We ran PBE+D3(BJ) on InBNBi (Cm, #8) and found that its mean bond length between the Bi site and its 2 nearest neighbours is 2.481 angstrom.